Simulation summary

[r²SCAN] GaZn2Y8 (C2/m): (ρλ)_max (worst transport axis) = 47.0 ×10⁻¹⁶ Ω m², transport spin polarization Pt = 8 %
[r²SCAN] AlNb4 (Fmmm): (ρλ)_max (worst transport axis) = 18.9 ×10⁻¹⁶ Ω m²
[r²SCAN] Mg5Rh2Au (Pbam): (ρλ)_max (worst transport axis) = 16.3 ×10⁻¹⁶ Ω m²
[r²SCAN] Cu3Hf2 (I4/mmm): (ρλ)_max (worst transport axis) = 39.7 ×10⁻¹⁶ Ω m²
[r2SCAN+rVV10] BiIn4SnS8 (R3m): (ρλ)_max (worst transport axis) = 77.0 ×10⁻¹⁶ Ω m²
[r²SCAN] HfZr3Pt2 (P4mm): (ρλ)_max (worst transport axis) = 15.7 ×10⁻¹⁶ Ω m²
[r²SCAN] Sn3Sc5 (P63/mcm): (ρλ)_max (worst transport axis) = 39.7 ×10⁻¹⁶ Ω m²
[r²SCAN] Rh4RuSc5 (P4/mmm): (ρλ)_max (worst transport axis) = 21.5 ×10⁻¹⁶ Ω m²